Computed values

the reaction Ru(chd)(CO)* → Ru(chd)* + CO* on Al/Ru-terminated RuAl(110) (chd: 1,3-cyclohexadiene) was studied in optB88-vdW//rev-vdW-DF2 (remark: the same calculation in rev-vdW-DF2 missed its lab check), where its E_TS − E_IS, with the adsorbed reactant as initial state equals 0.31 eV. the reaction C2* → 2 C* on Al/Cu-terminated θ-CuAl2(101) was studied in optB88-vdW//rev-vdW-DF2 (remark: the same calculation in rev-vdW-DF2 missed its lab check; the surface itself rearranges), where its E_TS − E_IS, with the adsorbed reactant as initial state equals 1.45 eV. cyclo[CH(O)CHCHCHCHCH]* → C6H6* + O* on Ir(100) was studied in RPBE//rev-vdW-DF2, where its E_TS − E_IS, with the adsorbed reactant as initial state equals 0.26 eV. Within r2SCAN+rVV10//rev-vdW-DF2, Ni(iPr-amd)2* → Ni(CH3CH(CH3)NC(CH3)NC(CH3)CH3)(iPr-amd)* + H* on Al/Ni-terminated NiAl(110) with 3.0 C2H5 per nm² preadsorbed (1.64 nm² cell, iPr-amd: N,N'-diisopropylacetamidinate) (remark: the same calculation in rev-vdW-DF2 missed its lab check on clean surfaces' barriers) is found to have an E_TS − E_IS, with the adsorbed reactant as initial state of 1.20 eV and an energy of the activated complex relative to the reactant in the gas phase of -0.22 eV. Within optB88-vdW//rev-vdW-DF2, the reaction RuCp2* → Ru(cyclo[CCHCHCHCH])(Cp)* + H* on Ru(10-15) precovered with 1.8 (Cp) per nm² (1.69 nm² cell) (remark: the same calculation in rev-vdW-DF2 missed its lab check on clean surfaces' barriers; an adsorbate's ring lies on the surface, and has nearly left its metal) is found to have an E_TS − E_IS, with the adsorbed reactant as initial state of 0.41 eV. Within rev-vdW-DF2, the reaction Co(tmeda)Cl2* → CoCl2* + tmeda* on Si-terminated CoSi2(111) precovered with 8.1 Cl per nm² (1.49 nm² cell, tmeda: tetramethylethylenediamine) (remark: this method missed its lab check on clean surfaces' barriers; the surface itself rearranges; only an estimate, as no saddle converged) is found to have an E_TS − E_IS, with the adsorbed reactant as initial state of 2.27 eV and an energy of the activated complex relative to the reactant in the gas phase of 1.30 eV. Within rev-vdW-DF2, the elementary step N2O* → N2* + O* on Cl-covered Rh(111) with 6.0 preadsorbed Cl atoms per nm² (1.01 nm² of surface per periodic cell) (remark: this method missed its lab check on clean surfaces' barriers) is found to have an E_TS − E_IS, with the adsorbed reactant as initial state of 0.50 eV, a reverse reaction barrier with respect to separately adsorbed products of 2.51 eV, an energy of the activated complex relative to the reactant in the gas phase of -0.03 eV and a coverage-induced shift of the transition-state energy from its clean-surface value, both relative to the gas phase of 0.37 eV. Within optB88-vdW//rev-vdW-DF2, AlH(CH3)2* → AlH(CH3)* + CH3* on Cl-precovered (7.8 nm⁻²) Al/Ir-terminated IrAl(110) (1.02 nm² of surface per periodic cell) (remark: the same calculation in rev-vdW-DF2 missed its lab check on clean surfaces' barriers; an adsorbed state may be short-lived; it may split as it lands; the saddle has no imaginary mode on a rigid slab; the surface itself rearranges; the layer rearranges into a higher form than its reference, and a lower one may exist; the barrier may be too low, as DFT didn't follow the whole path) is found to have an E_TS − E_IS, with the adsorbed reactant as initial state of 0.79 eV. the reaction CH2CHCHC* → CHCHCHC* + H* on Al-terminated Ni2Al3(10-11) was studied in RPBE//rev-vdW-DF2, where its E_TS − E_IS, with the adsorbed reactant as initial state equals 0.99 eV. Within rev-vdW-DF2, the elementary step CNH* + * → CN* + H* on Pt(111) (remark: this method missed its lab check) is found to have an E_TS − E_IS, with the adsorbed reactant as initial state of 1.12 eV. the reaction cyclo[CH(SiI)CHCHCHCH]* → (Cp)* + SiI* on Si-terminated HfSi(210) (axes b < c < a) was studied in rev-vdW-DF2 (remark: this method missed its lab check; the saddle has no imaginary mode on a rigid slab), where its E_TS − E_IS, with the adsorbed reactant as initial state equals 0.48 eV. the reaction TaI* → Ta* + I* on Si-terminated TaSi2(10-12) precovered with 15.7 Si per nm² (1.53 nm² cell) was studied in rev-vdW-DF2 (remark: this method missed its lab check on clean surfaces' barriers; the surface itself rearranges; the layer rearranges into a lower form than its reference; counts from the reactant's rearranged layer; the top may be too high, as its layer is in a higher form than the reactant's; the layer is metastable), where its E_TS − E_IS, with the adsorbed reactant as initial state equals 0.96 eV. Within RPBE//rev-vdW-DF2, the reaction MoH2(Cp)* → MoH2* + (Cp)* on Mo/Si-terminated tetragonal MoSi2(110) is found to have an E_TS − E_IS, with the adsorbed reactant as initial state of 2.02 eV. Within RPBE//rev-vdW-DF2, Mo(acac)3* → Mo(acac)2* + acac* on H-precovered Mo(110) (9.1 H/nm²) (1.75 nm² cell, acac: acetylacetonate) is found to have an E_TS − E_IS, with the adsorbed reactant as initial state of 0.24 eV and an energy of the activated complex relative to the reactant in the gas phase of -0.37 eV. Within RPBE//rev-vdW-DF2, the reaction MoOCl* → MoO* + Cl* on Si-terminated Mo3Si(110) precovered with 11.8 O per nm² (1.35 nm² cell) (remark: the surface itself rearranges; the layer rearranges into a higher form than its reference, and a lower one may exist; the layer has a lower arrangement that the search missed; the barrier may be too high, as the path starts above the reactants' lowest state) is found to have an E_TS − E_IS, with the adsorbed reactant as initial state of 1.98 eV. Within rev-vdW-DF2, the CH3CH(CH3)N* → CH3C(CH3)N* + H* step on a η2-CuAl(001) slab with Al/Cu termination, Miller indices referred to axes b < c < a (remark: this method missed its lab check) is found to have an E_TS − E_IS, with the adsorbed reactant as initial state of 0.11 eV. Within optB88-vdW//rev-vdW-DF2, the reaction Mo(NH3)(CO)5* → Mo(CO)5* + NH3* on Mo/N-terminated β-Mo2N(001) (remark: the same calculation in rev-vdW-DF2 missed its lab check; only an estimate, as no saddle converged; further bonds break past the saddle) is found to have an E_TS − E_IS, with the adsorbed reactant as initial state of 1.03 eV. the elementary step Co(CH3C(O)CHC(CH2)O)(acac)2* -> Co(acac)2* + CH3C(O)CHC(CH2)O* over Co(0001) (acac: acetylacetonate) was studied in rev-vdW-DF2 (remark: this method missed its lab check; close to its periodic image, so may depend on the cell's size; only an estimate, as no saddle converged), where its E_TS − E_IS, with the adsorbed reactant as initial state equals 1.10 eV. Within r2SCAN+rVV10//rev-vdW-DF2, the reaction Pt(CH3)2(CO)2* → Pt(CH2)(CH3)(CO)2* + H* on Si-terminated PtSi(011) (axes b < a < c) precovered with 5.7 Cl per nm² (1.58 nm² of surface per periodic cell) (remark: the same calculation in rev-vdW-DF2 missed its lab check on clean surfaces' barriers; the surface itself rearranges) is found to have an E_TS − E_IS, with the adsorbed reactant as initial state of 1.69 eV and an energy of the activated complex relative to the reactant in the gas phase of 1.24 eV. the dissociation of adsorbed CH2CCHCCH to adsorbed CH2CCHCC and H on Sc/Si-terminated ScSi(010) (unit cell with c < a < b) was studied in r2SCAN+rVV10//rev-vdW-DF2 (remark: the same calculation in rev-vdW-DF2 missed its lab check), where its E_TS − E_IS, with the adsorbed reactant as initial state equals 1.61 eV and its energy of the activated complex relative to the reactant in the gas phase equals -2.21 eV. Within rev-vdW-DF2, the reaction AlH3(N(CH3)3)* → AlH3* + N(CH3)3* on Al-terminated Al3Ta(110) precovered with 5.7 I per nm² (1.4 nm² of surface per periodic cell) (remark: this method missed its lab check on clean surfaces' barriers; the layer rearranges into a higher form than its reference, and a lower one may exist; an adsorbed state may be short-lived; the surface itself rearranges; only an estimate, as no saddle converged) is found to have an E_TS − E_IS, with the adsorbed reactant as initial state of 1.18 eV. the reaction HfCpCl3* → HfCpCl2* + Cl* on Hf/N-terminated HfN(100) was studied in optB88-vdW//rev-vdW-DF2 (remark: the same calculation in rev-vdW-DF2 missed its lab check), where its E_TS − E_IS, with the adsorbed reactant as initial state equals 0.30 eV and its energy of the activated complex relative to the reactant in the gas phase equals -3.37 eV. Within r2SCAN+rVV10//rev-vdW-DF2, the reaction AlH(CH3)2* → Al(CH3)2* + H* on Al-terminated γ-TiAl(110) precovered with 17.5 Al per nm² (1.37 nm² of surface per periodic cell) (remark: the same calculation in rev-vdW-DF2 missed its lab check on clean surfaces' barriers; an adsorbed state may be short-lived; the slab's lower magnetic state isn't used) is found to have an E_TS − E_IS, with the adsorbed reactant as initial state of 0.59 eV and a reverse reaction barrier with respect to separately adsorbed products of 0.24 eV. Within rev-vdW-DF2, the reaction IrF6* → IrF5* + F* on Si-terminated IrSi(011) (axes b < a < c) precovered with 19.1 Ir per nm² (1.57 nm² of surface per periodic cell) (remark: this method missed its lab check on clean surfaces' barriers; the surface itself rearranges) is found to have an E_TS − E_IS, with the adsorbed reactant as initial state of 0.09 eV and an energy of the activated complex relative to the reactant in the gas phase of -2.33 eV.